{"formula": "hydroxylated monoclinic ZrO2(-111), with 4.5 bridging OH per nm²", "case": "reaction O-H* + MoCl5 → O-MoCl4* + HCl at a full inhibitor layer of (dimethylamino)trimethylsilane (bound by SiMe3(NMe2) + H* → SiC3H9* + C2H7N; 3.0 per nm²), less one molecule per cell,, 1.33 nm² cell", "xc": "HSE06-D3(BJ)//r2SCAN+rVV10", "remark": "not checked against measurements; from a constrained structure, not a true saddle", "transition-state energy (relative to the separated reactants) [eV]": -2.01, "activation barrier (from the adsorbed state) [eV]": 0.32, "shift of the transition-state energy by the inhibitor (inhibited less uninhibited surface, each at its best site) [eV]": 0.43}